amorphous InGaZnO4 of low density (5.53 g/cm³), O atom (neighbours Ga at 1.83 Å (which has 5 O), In at 2.11 Å (6 O), In at 2.13 Å (5 O)), defect-free, quenched sample 2, 1 eV broadening, energy scale calibrated to ZnO's measured peak by LAK with a full core hole on r²SCAN geometries (remark: not checked against measurements; a learned potential made the glass) => O K-edge absorption cross section at the 1st of 4 peaks 1.06 Mb, σ_abs at O K-edge peak 2 of 4 0.63 Mb, O K-edge XAS peak height (absolute cross section, 3rd of 4 peaks) 0.73 Mb, maximum cross-section of the 4th of 4 peaks in the O K-edge absorption spectrum 0.38 Mb